First-principles data

DFT-PBEsol predicts that a (010)-oriented surface of Ba<sub>2</sub>PtAuAl<sub>4</sub> [Amm2] (10.7 Å thin film) has a specific surface energy of 1.1 J/m².
DFT-PBEsol predicts that a (101)-oriented surface of YHf<sub>2</sub>Rh<sub>3</sub> [P4/mmm] (9.2 Å thin film) has an electronic DOS in a window of about ±0.2 eV centered on the Fermi energy of 0.783 states/eV per atom.
DFT (r2SCAN) gives a (100)-oriented surface of InAl<sub>2</sub>P<sub>2</sub>Sb [I-4m2] (6.2 Å thin film) an electron affinity of 4.8 eV.
r2SCAN+rVV10 predicts that a freestanding sheet of W<sub>3</sub>MoS<sub>4</sub>Te<sub>4</sub> [Cm] (2-layer slab) has an energy of cleavage of 0.3 J/m².